DFT results

Formula, Space group, Method, Result
In3CrTi4, P4/mmm, DFT (r2SCAN), number of electrons in occupied 5p states per In atom 2.5; occupied In 5p band center relative to the Fermi level -3.10 eV
In3Sr2Ge, Cm, DFT (r2SCAN), number of electrons in occupied 4p states per Ge atom 3.2; occupied Ge 4p band center relative to the Fermi level -2.49 eV
GaCuNiCo, F-43m, DFT (r2SCAN), number of electrons in occupied 3d states per Co atom 7.8; occupied Co 3d band center relative to the Fermi level -2.36 eV; number of electrons in occupied 3d states per Ni atom 8.9; occupied Ni 3d band center relative to the Fermi level -1.91 eV; number of electrons in occupied 3d states per Cu atom 9.7; occupied Cu 3d band center relative to the Fermi level -3.22 eV
AuCo2La5, I4/mcm, DFT (r2SCAN), number of electrons in occupied 5d states per Au atom 9.6; occupied Au 5d band center relative to the Fermi level -4.77 eV
Ba2LaPaAs4, P2/m, r2SCAN+rVV10, "number of electrons in occupied 5f states per Pa atom 1.6; protactinium 5f band centre (filled states only, valence band top at zero) -0.98 eV; number of electrons in occupied 4s states per As atom 1.6; arsenic 4s band centre (filled states only, valence band top at zero) -9.49 eV; number of electrons in occupied 4p states per As atom 4.1; arsenic 4p band centre (filled states only, valence band top at zero) -1.54 eV"
Ti3PN, Cmcm, DFT (r2SCAN), number of electrons in occupied 3d states per Ti atom 2.9; occupied Ti 3d band center relative to the Fermi level -2.48 eV; number of electrons in occupied 3p states per P atom 3.8; occupied P 3p band center relative to the Fermi level -4.58 eV; number of electrons in occupied 2p states per N atom 4.1; occupied N 2p band center relative to the Fermi level -5.35 eV
Ga3Cu4RhLa2, P-4m2, DFT (r2SCAN), number of electrons in occupied 5d states per La atom 2.2; occupied La 5d band center relative to the Fermi level -2.45 eV; number of electrons in occupied 4f states per La atom 0.2; occupied La 4f band center relative to the Fermi level -1.76 eV; number of electrons in occupied 4d states per Rh atom 8.5; occupied Rh 4d band center relative to the Fermi level -2.10 eV
SrMnS2O8, R-3, r2SCAN+U, "number of electrons in occupied 3d states per Mn atom 5.1; manganese 3d band centre (filled states only, valence band top at zero) -1.92 eV; number of electrons in occupied 3p states per S atom 1.2; sulfur 3p band centre (filled states only, valence band top at zero) -7.21 eV; number of electrons in occupied 2p states per O atom 4.9; oxygen 2p band centre (filled states only, valence band top at zero) -3.94 eV"
Nb3MnSe8, P-6m2, r2SCAN+rVV10, number of electrons in occupied 3d states per Mn atom 5.5; occupied Mn 3d band center relative to the Fermi level -2.91 eV; number of electrons in occupied 4d states per Nb atom 4.1; number of electrons in occupied 4p states per Se atom 4.3; occupied Se 4p band center relative to the Fermi level -3.10 eV
U3Tl2RbSe8, Cm, r2SCAN+rVV10, number of electrons in occupied 4p states per Rb atom 6.0; occupied Rb 4p band center relative to the Fermi level -11.04 eV; number of electrons in occupied 6s states per Tl atom 1.9; occupied Tl 6s band center relative to the Fermi level -4.77 eV; number of electrons in occupied 6p states per Tl atom 1.0; number of electrons in occupied 6d states per U atom 2.4
Ga6V2Ti3, Pmmn, DFT (r2SCAN), number of electrons in occupied 4p states per Ga atom 2.3; occupied Ga 4p band center relative to the Fermi level -3.25 eV
RhBiSrO6, P-31c, DFT (r2SCAN), number of electrons in occupied 2p states per O atom 4.9; occupied O 2p band center relative to the Fermi level -2.94 eV
Co2FeHf4, R-3m, DFT (r2SCAN), number of electrons in occupied 5d states per Hf atom 3.1; occupied Hf 5d band center relative to the Fermi level -2.35 eV; number of electrons in occupied 3d states per Fe atom 6.9; occupied Fe 3d band center relative to the Fermi level -1.76 eV; number of electrons in occupied 3d states per Co atom 7.8; occupied Co 3d band center relative to the Fermi level -2.36 eV
EuSr3Cl8, I4/mmm, r2SCAN+rVV10, "number of electrons in occupied 5d states per Eu atom 0.8; europium 5d band centre (filled states only, valence band top at zero) -5.82 eV; number of electrons in occupied 4f states per Eu atom 7.0; europium 4f band centre (filled states only, valence band top at zero) -0.09 eV; number of electrons in occupied 3p states per Cl atom 5.7; chlorine 3p band centre (filled states only, valence band top at zero) -5.39 eV"
Co2FeTa, P4/mmm, DFT (r2SCAN), number of electrons in occupied 5d states per Ta atom 4.1; occupied Ta 5d band center relative to the Fermi level -3.35 eV; number of electrons in occupied 3d states per Fe atom 6.7; occupied Fe 3d band center relative to the Fermi level -2.66 eV; number of electrons in occupied 3d states per Co atom 7.9; occupied Co 3d band center relative to the Fermi level -2.03 eV
Ga2NaCsI8, R-3, r2SCAN+rVV10, "number of electrons in occupied 5p states per Cs atom 6.0; cesium 5p band centre (filled states only, valence band top at zero) -7.26 eV; number of electrons in occupied 4s states per Ga atom 1.1; gallium 4s band centre (filled states only, valence band top at zero) -6.68 eV; number of electrons in occupied 4p states per Ga atom 1.8; number of electrons in occupied 5p states per I atom 5.3"